DFT results

Within rVV10, SnHfSSe3 (Pm) (remark: without LO-TO splitting) is found to have a highest Γ-point phonon frequency of 301 cm⁻¹.
Within rVV10, C22H18O2 (P-1) (at 0.5 GPa) (remark: without LO-TO splitting) is found to have a highest Γ-point phonon frequency of 3151 cm⁻¹.
C26H12Se8 (P-1) was studied in PET-MAD-S 1.6+D3(BJ) (machine-learned potential) (remark: without LO-TO splitting), where its highest Γ-point phonon frequency equals 3223 cm⁻¹.
the lithium strontium selenide Li2SrSe2 (P-3m1) was studied in MACE-MPA-0+D3(BJ) (machine-learned potential) (remark: without LO-TO splitting), where its highest Γ-point phonon frequency equals 374 cm⁻¹.
BeCdSiO4 (I-4) was studied in DFT-PBEsol (remark: without LO-TO splitting), where its highest Γ-point phonon frequency equals 904 cm⁻¹.
the calcium ruthenium iron phosphide CaRuFeP2 (I-4m2) was studied in PET-OMat-S (machine-learned potential) (remark: without LO-TO splitting), where its highest Γ-point phonon frequency equals 408 cm⁻¹.
Within PET-OMAD-S (machine-learned potential), InGa4P2As3 (Imm2) (remark: without LO-TO splitting) is found to have a highest Γ-point phonon frequency of 342 cm⁻¹.
Within PET-OMAD-S (machine-learned potential), the hafnium niobium molybdenum arsenide HfNb2MoAs4 (Pmm2) (remark: without LO-TO splitting) is found to have a highest Γ-point phonon frequency of 275 cm⁻¹.
the yttrium scandium indium nitride YSc2InN4 (Pmmm) was studied in DFT-PBEsol (remark: without LO-TO splitting), where its highest Γ-point phonon frequency equals 604 cm⁻¹.
Within PET-MAD-S 1.6 (machine-learned potential), Be3Hg2S3Te2 (I-4m2) (remark: without LO-TO splitting) is found to have a highest Γ-point phonon frequency of 530 cm⁻¹.
Within EAM (force field), FeCo3Ni3 (R3m) (remark: without LO-TO splitting) is found to have a highest Γ-point phonon frequency of 309 cm⁻¹.
CdHgZn2Te2Se2 (P1) was studied in MACE-MPA-0 (machine-learned potential) (remark: without LO-TO splitting), where its highest Γ-point phonon frequency equals 188 cm⁻¹.
Within SevenNet-0 (machine-learned potential), the lithium ytterbium yttrium fluoride Li2YbYF8 (I-4) (remark: without LO-TO splitting) is found to have a highest Γ-point phonon frequency of 409 cm⁻¹.
Within DFT-HSE06, ScCuZnAl intermetallic (F-43m) (remark: without LO-TO splitting) is found to have a highest Γ-point phonon frequency of 266 cm⁻¹.
Y2GeC (P63/mmc) was studied in DFT-HSE06 (remark: without LO-TO splitting), where its highest Γ-point phonon frequency equals 517 cm⁻¹.
ZrRh (Pm-3m) was studied in PET-OMat-S (machine-learned potential) (remark: without LO-TO splitting), where its highest Γ-point phonon frequency equals 158 cm⁻¹.